monoclinic In2Al3GaAs6 (space group C2, no. 5) / PET-MAD-S 1.6 (machine-learned potential) / E_form: -0.49 eV atom⁻¹
trigonal InGaAlP3 (space group P3m1, no. 156) / LDA (remark: doubtful: it includes the strain energy of another functional's geometry) / E_form: -0.36 eV atom⁻¹
monoclinic ScAl2InO6 (space group Cm, no. 8) / LDA / E_form: -2.98 eV atom⁻¹
tetragonal ordered CuS0.5Te0.5 (space group P4mm, no. 99), ultrathin sheet, layer count 1 / PBE+D3(BJ) / E_form: 0.07 eV atom⁻¹
monoclinic B2NAs (space group C2/m, no. 12) / LDA (remark: doubtful: it includes the strain energy of another functional's geometry) / E_form: -0.23 eV atom⁻¹
rhombohedral FePd (space group R-3m, no. 166) / SevenNet-l3i5 (machine-learned potential) / E_form: -0.05 eV atom⁻¹
monoclinic TaNbV2Se10 (space group Cm, no. 8) / PBE+D3(BJ) / E_form: -0.32 eV atom⁻¹
orthorhombic Zr3Ti3NiAl2 (space group Amm2, no. 38) / LDA / E_form: -0.29 eV atom⁻¹
Sn3SiO8 (space group C2) / SevenNet-0 (machine-learned potential) / E_form: -1.72 eV atom⁻¹
CuAl2-type CrSb2 (space group I4/mcm) / PBE / E_form: 0.16 eV atom⁻¹
2H-SiC / WC (remark: doubtful: it includes the strain energy of another functional's geometry) / E_form: -0.25 eV atom⁻¹ [experimental value: SiC (3C, F-43m): formation enthalpy -64 kJ/mol]
orthorhombic In2GaP2As (space group Imm2, no. 44) / revPBE (remark: doubtful: it includes the strain energy of another functional's geometry) / E_form: -0.27 eV atom⁻¹
FeB-type TiSi (space group Pnma, no. 62) / LDA / E_form: -0.86 eV atom⁻¹ [experimental value: formation enthalpy -39.2 kcal/mol (orthorhombic)]
tetragonal BaSrBiCl (space group P4/mmm, no. 123) / PBEsol / E_form: -1.52 eV atom⁻¹
NbMo2CN2 (space group P3m1) / PBE / E_form: -0.49 eV atom⁻¹
SnSTe (space group P3m1), sheet, 1 layer / r2SCAN+rVV10 (remark: doubtful: it includes the strain energy of another functional's geometry) / E_form: -0.18 eV atom⁻¹